Computed values

Si-O bond breaking by OH⁻ (aqueous, SiO_xN_y cluster model Si(NHSiH3)(OSiH3)(OH)-OSiH3) (plus 3 explicit H2O, etchant conc. 1 M, proceeding associatively) was studied in PBE0-D3(BJ)/SMD//B3LYP-D4 (remark: this method missed its lab check), where its Gibbs energy of activation at 25 °C taken as the largest increase from the reactants or any preceding minimum equals 52.6 kJ mol⁻¹ and its log10(k_Eyring/s⁻¹) per bond at 25 °C with 1 mol/L etchant equals 3.6.
the aqueous oxidation of the Si-H bond of Si(SiH3)3-H (a cluster model of silicon) by H2O2 with NH3 (3 further explicit waters, etchant at 1 mol/L, its parts already together, multistep oxidation) was studied in ωB97M-V/SMD//B3LYP-D4 (remark: this method missed its lab check; probably too high, as this functional overestimates saddles with a long O-O bond), where its Gibbs energy of activation at 25 °C taken as the largest increase from the reactants or any preceding minimum equals 128.3 kJ mol⁻¹ and its log10 of the per-bond transition state theory rate in s⁻¹ at 25 °C with 1 M preformed etchant complex equals -9.7.
Within r2SCAN-D4/SMD//B3LYP-D4, H3O⁺-assisted cleavage of the Sc–O bond by HF in water for the Sc(OH)2(H2O)-OSc(OH)2(H2O) cluster model of Sc2O3 (3 additional H2O treated explicitly, pre-associated etchant at 1 mol dm⁻³, initial addition of the new group to the metal as an alternative to the lowest route found) (remark: this method missed its lab check; the metal has fewer neighbors than in many solids, so may react far more easily than its film; the metal may hold too few waters; ωB97M-V's barriers on metals are below measured ones; forms with a further bridge, which can be much lower, were left out) is found to have a Gibbs energy of activation at 25 °C taken as the largest increase from the reactants or any preceding minimum of 54.6 kJ mol⁻¹.
the aqueous cleavage of the Si-O bond of Si(OH)3-OSO2OH (a cluster model of SiO2 in sulfuric acid) by OH⁻ (3 added explicit waters, c(etchant) = 1 mol/L, associative path instead of the lowest path located) was studied in LC-ωPBE-D3(BJ)/SMD//B3LYP-D4 (remark: this method missed its lab check), where its Gibbs energy of activation at 25 °C taken as the largest increase from the reactants or any preceding minimum equals 46.8 kJ mol⁻¹.
the aqueous oxidation of the Si-Si bond of Si(SiH3)(OH)2-SiH3 (a cluster model of silicon) by H2O2 with F⁻ (3 extra explicit H2O, preassociated etchant at 1 mol/L, multistep oxidation) was studied in ωB97M-V/C-PCM//B3LYP-D4 (remark: this method missed its lab check), where its Gibbs energy of activation at 25 °C taken as the largest increase from the reactants or any preceding minimum equals 49.0 kJ mol⁻¹ and its log10 of the per-bond transition state theory rate in s⁻¹ at 25 °C with 1 M preformed etchant complex equals 4.2.
the aqueous cleavage of the Ge-O bond of Ge(OH)3-OGe(OH)3 (a cluster model of GeO2) by NH3 (3 further explicit waters, etchant at 1 mol/L, an alternative to the lowest path found, associative path) was studied in ωB97M-V/SMD//B3LYP-D4 (remark: this method missed its lab check), where its Gibbs energy of activation at 25 °C taken as the largest increase from the reactants or any preceding minimum equals 68.5 kJ mol⁻¹.
the reaction of aqueous HF2⁻ with the arsenic-doped oxide model cluster SiF3-OAs(OH)2 that breaks the Si–O bond (plus 3 explicit H2O, etchant conc. 1 M, proceeding associatively) was studied in r2SCAN-D4/SMD//B3LYP-D4 (remark: this method missed its lab check), where its Gibbs energy of activation at 25 °C taken as the largest increase from the reactants or any preceding minimum equals 23.3 kJ mol⁻¹ and its log10(k_Eyring/s⁻¹) per bond at 25 °C with 1 mol/L etchant equals 8.7.
Within ωB97M-V/SMD//B3LYP-D4, the aqueous cleavage of the Si-Si bond of Si(OSiH3)(SiH3)(OH)-SiH3 (a cluster model of silicon with oxygen) by F⁻ (3 added explicit waters, c(etchant) = 1 mol/L, associative path instead of the lowest path located) (remark: this method missed its lab check) is found to have a Gibbs energy of activation at 25 °C taken as the largest increase from the reactants or any preceding minimum of 48.5 kJ mol⁻¹.